1. ZrB2 (P6/mmm), AlB2-type phase, stretched in the [2-1-10] direction under uniaxial stress conditions: r2SCAN (remark: past the first instability in r2SCAN) lowest phonon frequency at 12.5% tensile strain (small-supercell wavevectors, translational modes excluded, negative if imaginary) 2.88 THz, lowest phonon frequency at 20% tensile strain (small-supercell wavevectors, translational modes excluded, negative if imaginary) -10.23 THz
2. Al3Sc (Pm-3m), L12 phase, uniaxially compressed along [110] with the remaining stresses relaxed to zero: r2SCAN minimum phonon frequency over q-points commensurate with a small supercell at a compressive strain of 12% (excluding acoustic modes at Γ, imaginary given as negative) 3.72 THz, minimum phonon frequency over q-points commensurate with a small supercell at a compressive strain of 16% (excluding acoustic modes at Γ, imaginary given as negative) 2.01 THz
3. Ga2O3 (R-3c), corundum lattice, sheared along [-1100] on the (0001) plane, remaining stresses kept at zero: r2SCAN min. phonon freq. (14% shear strain, small-supercell q-points, excl. Γ acoustic modes, imaginary if < 0) 2.40 THz